DFT results

TiNbVN3 [Imm2], under biaxial strain of +4.5% in the (100) plane, other dimensions fixed
functional: LDA
DOS within ~0.2 eV of E_F: 0.612 states/eV per atom
mean biaxial stress (tension positive): 29.13 GPa

CoTaAg2 [Imm2], at 3 GPa
functional: LDA
DOS within ~0.2 eV of E_F: 0.573 states/eV per atom
average v_F: 2.197 10⁵ m/s

Nb2Se2STe, sheet, +2% uniaxial strain in its plane, at right angles to a shortest lattice vector
functional: PBEsol
DOS within ~0.2 eV of E_F: 0.868 states/eV per atom
strain energy E_s: 3.333 meV/atom
uniaxial stress as force per unit width (positive for tension): 1.625 N/m

Sn3Si2C3 [Pm], lattice fixed to that of Ge3Si2C3
functional: PBE+D3
DOS within ~0.2 eV of E_F: 0.083 states/eV per atom

hexagonal ReB2
functional: PW91
DOS within ~0.2 eV of E_F: 0.217 states/eV per atom

LaAu3SiAl [P2/m], on the lattice of LaAu3GaAl
functional: PBEsol
DOS within ~0.2 eV of E_F: 0.380 states/eV per atom

HfVSiGe [Pmm2], lattice fixed to that of TiVSiGe
functional: PBE
DOS within ~0.2 eV of E_F: 0.591 states/eV per atom

TaAg3 [Pm-3m], +3% strain applied along the [111] axis
functional: rev-vdW-DF2
DOS within ~0.2 eV of E_F: 1.918 states/eV per atom